a dielectric-dependent hybrid + SOC predicts that the interface of lead titanate with calcium stannate on LSAT(001) has a valence band step from CaSnO3 to PbTiO3 of 2.02 eV, a calculated band gap of PbTiO3 of 2.30 eV and a calculated band gap of CaSnO3 of 5.33 eV.
vdW-DF-cx gives scandium magnesium nitride (Sc2Mg2N) (P-3m1, #164) a magnetic moment of 0.00 Bohr magnetons per atom.
r2SCAN+rVV10 gives Fm-3m Al(100) on R-3m AgScO2(01-12) (remark: this method failed a lab check: work of separation) an interface separation energy of 1.84 J/m^2.
r2SCAN with HSE06 band edges gives the PtTa/hafnium oxide interface (remark: a learned potential made the glass; doubtful) a Schottky barrier height for holes of 3.84 eV.
r2SCAN with HSE06 band edges gives the AuCa/hafnium silicate interface (remark: a learned potential made the glass; doubtful) a Schottky barrier height for holes of 4.95 eV.
r2SCAN+rVV10 predicts that Fm-3m LiI(100) on P41212 TeO2(101) has an interface separation energy of 0.454 J/m^2, a shortest distance across the interface of 1.87 Å and an interface dipole of 0.824 eV.
r2SCAN+rVV10 gives the argon(111) [Fm-3m]/BeO2H2(001) [P2_12_12_1] interface an interface separation energy of 0.0949 J/m^2, a shortest distance across the interface of 2.85 Å and an interface dipole of -0.0866 eV.
r2SCAN+rVV10 gives the Hf3Te2(001) [I4/mmm]/sodium chloride (100) [Fm-3m] interface (remark: this method failed a lab check: work of separation) an interface separation energy of 0.220 J/m^2.